First-principles data

Compound, Case, Method, Remark, Result
atomic S adsorbed on bare C54-TiSi2(001), areal density of adsorbates: 0.64 nm⁻², r2SCAN+rVV10, "the thin slab distorts; the surface is metastable, as it has a lower form", "adsorption-induced deformation energy of the surface 0.35 eV; ΔE_int of the deformed adsorbate and slab -5.87 eV; ΔE_c,nl on adsorption (nonlocal dispersion term) -0.16 eV; change in vibrational zero-point energy (ZPE) due to adsorption 0.04 eV; maximum adsorbate vibrational wavenumber (harmonic approximation) 442 1/cm"
SiMe3(OMe) adsorbed on bare W(110), "adsorbed as the whole molecule, 0.88 per square nanometre", r2SCAN+rVV10, -, "adsorption-induced deformation energy of the surface 0.12 eV; adsorbate contribution to the deformation energy 0.21 eV; ΔE_int of the deformed adsorbate and slab -1.39 eV; ΔE_c,nl on adsorption (nonlocal dispersion term) -0.58 eV"
NO2 on clean Cu(111), "adsorbed as the whole molecule, 1.14 per square nanometre", r2SCAN+rVV10, -, "adsorption-induced deformation energy of the surface 0.06 eV; adsorbate contribution to the deformation energy 0.54 eV; ΔE_int of the deformed adsorbate and slab -2.39 eV; ΔE_c,nl on adsorption (nonlocal dispersion term) -0.20 eV; change in vibrational zero-point energy (ZPE) due to adsorption 0.04 eV; maximum adsorbate vibrational wavenumber (harmonic approximation) 1252 1/cm"
Ru(EtCp)2 adsorbed on bare rutile SnO2(110), "adsorbed as the whole molecule, 0.78 per square nanometre", r2SCAN+rVV10, -, "adsorption-induced deformation energy of the surface 0.32 eV; adsorbate contribution to the deformation energy 0.38 eV; ΔE_int of the deformed adsorbate and slab -2.43 eV; ΔE_c,nl on adsorption (nonlocal dispersion term) -0.81 eV"
"HfCp2Me2 adsorbed on TiN(111), with a full layer of O in the places of the next N, and H on one O in three", "adsorbed as the whole molecule, 1.08 per square nanometre", r2SCAN+rVV10, an idealized termination, "adsorption-induced deformation energy of the surface 0.03 eV; adsorbate contribution to the deformation energy 0.07 eV; ΔE_int of the deformed adsorbate and slab -1.10 eV; ΔE_c,nl on adsorption (nonlocal dispersion term) -0.62 eV"
N2H4 adsorbed on amorphous Si3N4 with 4.3 NH2 and 4.3 NH per nm², "coverage 0.86 per nm², intact", r2SCAN+rVV10, "one small patch, and a learned potential made the glass; the surface is metastable, as it has a lower form", "adsorption-induced deformation energy of the surface 0.65 eV; adsorbate contribution to the deformation energy 0.02 eV; ΔE_int of the deformed adsorbate and slab -1.56 eV; ΔE_c,nl on adsorption (nonlocal dispersion term) -0.23 eV; change in vibrational zero-point energy (ZPE) due to adsorption 0.11 eV; maximum adsorbate vibrational wavenumber (harmonic approximation) 3514 1/cm"
"1,3-dimethylimidazol-2-ylidene adsorbed on dried amorphous SiO2, with strained, exposed Si and 1.4 free OH per nm²", "adsorbed as the whole molecule, 0.69 per square nanometre", r2SCAN+rVV10, "one small patch, and a learned potential made the glass; the surface is metastable, as it has a lower form", "adsorption-induced deformation energy of the surface 1.42 eV; adsorbate contribution to the deformation energy 0.14 eV; ΔE_int of the deformed adsorbate and slab -4.42 eV; ΔE_c,nl on adsorption (nonlocal dispersion term) -0.36 eV"
"MgCp2 adsorbed on Ru(0001), with a quarter layer of O in hcp hollows (2×2)", "adsorbed as the whole molecule, 0.99 per square nanometre", r2SCAN+rVV10, "partly dissociated, with a bond stretched by over 18%", "adsorption-induced deformation energy of the surface 0.22 eV; adsorbate contribution to the deformation energy 2.22 eV; ΔE_int of the deformed adsorbate and slab -4.39 eV; ΔE_c,nl on adsorption (nonlocal dispersion term) -0.95 eV"
MgCp2 adsorbed on bare Co(0001), "coverage 1.19 per nm², intact", r2SCAN+rVV10, "partly dissociated, with a bond stretched by over 18%; at best metastable, as a reacted form is lower in r2SCAN+rVV10", "adsorption-induced deformation energy of the surface 0.33 eV; adsorbate contribution to the deformation energy 3.27 eV; ΔE_int of the deformed adsorbate and slab -5.15 eV; ΔE_c,nl on adsorption (nonlocal dispersion term) -0.97 eV"
"HfCl4 adsorbed on hydroxylated α-Al2O3(0001), with 5.1 terminal OH and 5.1 bridging OH per nm²", "coverage 0.73 per nm², intact", r2SCAN+rVV10, a bond of the surface opens, "adsorption-induced deformation energy of the surface 0.84 eV; adsorbate contribution to the deformation energy 1.23 eV; ΔE_int of the deformed adsorbate and slab -4.14 eV; ΔE_c,nl on adsorption (nonlocal dispersion term) -0.51 eV; change in vibrational zero-point energy (ZPE) due to adsorption 0.02 eV; maximum adsorbate vibrational wavenumber (harmonic approximation) 351 1/cm"
"SiMe3(NMe2) adsorbed on hydroxylated wurtzite ZnO(10-10), with 3.0 terminal OH, 3.0 bridging OH and 3.0 H2O per nm²", "adsorbed as the whole molecule, 0.75 per square nanometre", r2SCAN+rVV10, -, "adsorption-induced deformation energy of the surface 0.06 eV; adsorbate contribution to the deformation energy 0.02 eV; ΔE_int of the deformed adsorbate and slab -0.85 eV; ΔE_c,nl on adsorption (nonlocal dispersion term) -0.40 eV"
"Hf(NEtMe)4 adsorbed on 4H-SiC(0001), with one H on each top Si atom", "coverage 0.64 per nm², intact", r2SCAN+rVV10, -, "adsorption-induced deformation energy of the surface 0.00 eV; adsorbate contribution to the deformation energy 0.03 eV; ΔE_int of the deformed adsorbate and slab -0.63 eV; ΔE_c,nl on adsorption (nonlocal dispersion term) -0.56 eV"
SiH3(NiPr2) on clean monoclinic HfO2(-111), "adsorbed as the whole molecule, 0.76 per square nanometre", r2SCAN+rVV10, "at best metastable, as a reacted form is lower in r2SCAN+rVV10", "adsorption-induced deformation energy of the surface 0.78 eV; adsorbate contribution to the deformation energy 1.78 eV; ΔE_int of the deformed adsorbate and slab -3.93 eV; ΔE_c,nl on adsorption (nonlocal dispersion term) -0.72 eV"
"Mo(NMe2)4 adsorbed on hydroxylated anatase TiO2(001), with 4.7 terminal OH per nm²", "coverage 0.78 per nm², intact", r2SCAN+rVV10, "the gap nearly closes, so it's sensitive to the cell and method; the real surface's reconstruction is left out", "adsorption-induced deformation energy of the surface 2.02 eV; adsorbate contribution to the deformation energy 2.11 eV; ΔE_int of the deformed adsorbate and slab -5.55 eV; ΔE_c,nl on adsorption (nonlocal dispersion term) -1.13 eV"
"SiCl2 adsorbed on Si0.5Ge0.5(100)-(2×1), with one H on each dimer atom", "coverage 0.82 per nm², intact", r2SCAN+rVV10, "one random arrangement of the alloy; at best metastable, as a reacted form is lower in r2SCAN+rVV10", "adsorption-induced deformation energy of the surface 0.15 eV; adsorbate contribution to the deformation energy 0.03 eV; ΔE_int of the deformed adsorbate and slab -0.88 eV; ΔE_c,nl on adsorption (nonlocal dispersion term) -0.29 eV; change in vibrational zero-point energy (ZPE) due to adsorption 0.03 eV; maximum adsorbate vibrational wavenumber (harmonic approximation) 447 1/cm"
"hexafluorobutadiene adsorbed on AlN(0001), with NH2 on three in four of the top Al atoms and NH3 on the rest", "adsorbed as the whole molecule, 1.00 per square nanometre", r2SCAN+rVV10, "the slab has an unscreened polarization field; at best metastable, as a reacted form is lower in r2SCAN+rVV10", "adsorption-induced deformation energy of the surface 0.01 eV; adsorbate contribution to the deformation energy 0.06 eV; ΔE_int of the deformed adsorbate and slab -0.59 eV; ΔE_c,nl on adsorption (nonlocal dispersion term) -0.35 eV"
"BF3 adsorbed on Si(100)-(2×1), with one Cl on each dimer atom", "coverage 0.85 per nm², intact", r2SCAN+rVV10, -, "adsorption-induced deformation energy of the surface 0.00 eV; adsorbate contribution to the deformation energy 0.00 eV; ΔE_int of the deformed adsorbate and slab -0.19 eV; ΔE_c,nl on adsorption (nonlocal dispersion term) -0.11 eV; change in vibrational zero-point energy (ZPE) due to adsorption 0.01 eV; maximum adsorbate vibrational wavenumber (harmonic approximation) 1452 1/cm"
"EtOH adsorbed on bare Ge(100), with buckled dimers (p(2×2))", "adsorbed as the whole molecule, 0.78 per square nanometre", r2SCAN+rVV10, -, "adsorption-induced deformation energy of the surface 0.07 eV; adsorbate contribution to the deformation energy 0.04 eV; ΔE_int of the deformed adsorbate and slab -1.08 eV; ΔE_c,nl on adsorption (nonlocal dispersion term) -0.23 eV"
"atomic S adsorbed on bare cubic TaN(100), distorted", coverage 0.65 per nm², r2SCAN+rVV10, "the thin slab distorts; the surface is metastable, as it has a lower form", "adsorption-induced deformation energy of the surface 1.80 eV; ΔE_int of the deformed adsorbate and slab -6.90 eV; ΔE_c,nl on adsorption (nonlocal dispersion term) -0.10 eV; change in vibrational zero-point energy (ZPE) due to adsorption 0.04 eV; maximum adsorbate vibrational wavenumber (harmonic approximation) 503 1/cm"
"Hf(MeCp)2Me(OMe) adsorbed on hydroxylated monoclinic ZrO2(-111), with 4.5 bridging OH per nm²", "adsorbed as the whole molecule, 0.75 per square nanometre", r2SCAN+rVV10, -, "adsorption-induced deformation energy of the surface 0.57 eV; adsorbate contribution to the deformation energy 1.75 eV; ΔE_int of the deformed adsorbate and slab -3.93 eV; ΔE_c,nl on adsorption (nonlocal dispersion term) -0.98 eV"
atomic H adsorbed on bare zinc-blende ZnS(110), areal density of adsorbates: 0.82 nm⁻², r2SCAN+rVV10, a bond of the surface opens, "adsorption-induced deformation energy of the surface 2.35 eV; ΔE_int of the deformed adsorbate and slab -3.00 eV; ΔE_c,nl on adsorption (nonlocal dispersion term) 0.01 eV; change in vibrational zero-point energy (ZPE) due to adsorption 0.23 eV; maximum adsorbate vibrational wavenumber (harmonic approximation) 2632 1/cm"
TiCl4 on clean Ni(111), "adsorbed as the whole molecule, 1.20 per square nanometre", r2SCAN+rVV10, "at best metastable, as a reacted form is lower in r2SCAN+rVV10", "adsorption-induced deformation energy of the surface 0.33 eV; adsorbate contribution to the deformation energy 3.14 eV; ΔE_int of the deformed adsorbate and slab -6.16 eV; ΔE_c,nl on adsorption (nonlocal dispersion term) -0.78 eV; change in vibrational zero-point energy (ZPE) due to adsorption 0.00 eV; maximum adsorbate vibrational wavenumber (harmonic approximation) 344 1/cm"
benzene adsorbed on bare β-Mo2N(001), "adsorbed as the whole molecule, 0.69 per square nanometre", r2SCAN+rVV10, "the surface is metastable, as it has a lower form", "adsorption-induced deformation energy of the surface 0.67 eV; adsorbate contribution to the deformation energy 1.65 eV; ΔE_int of the deformed adsorbate and slab -5.04 eV; ΔE_c,nl on adsorption (nonlocal dispersion term) -0.65 eV"
HF + bare diamond(100)-(2×1) symmetric-dimer system, "adsorbed as the whole molecule, 0.99 per square nanometre", r2SCAN+rVV10, a lower magnetic state wasn't used, "adsorption-induced deformation energy of the surface 0.01 eV; adsorbate contribution to the deformation energy 0.01 eV; ΔE_int of the deformed adsorbate and slab -0.24 eV; ΔE_c,nl on adsorption (nonlocal dispersion term) -0.08 eV; change in vibrational zero-point energy (ZPE) due to adsorption 0.04 eV; maximum adsorbate vibrational wavenumber (harmonic approximation) 3772 1/cm"
MoO2Cl2 on hydroxylated β-Ga2O3(010) (5.8 terminal and 5.8 bridging OH per nm²), "adsorbed as the whole molecule, 0.73 per square nanometre", r2SCAN+rVV10, -, "adsorption-induced deformation energy of the surface 0.80 eV; adsorbate contribution to the deformation energy 1.25 eV; ΔE_int of the deformed adsorbate and slab -3.65 eV; ΔE_c,nl on adsorption (nonlocal dispersion term) -0.41 eV; change in vibrational zero-point energy (ZPE) due to adsorption 0.02 eV; maximum adsorbate vibrational wavenumber (harmonic approximation) 1019 1/cm"
HNMe2 adsorbed on a free monolayer of MoS2, "adsorbed as the whole molecule, 0.72 per square nanometre", r2SCAN+rVV10, -, "adsorption-induced deformation energy of the surface 0.00 eV; adsorbate contribution to the deformation energy 0.00 eV; ΔE_int of the deformed adsorbate and slab -0.39 eV; ΔE_c,nl on adsorption (nonlocal dispersion term) -0.24 eV"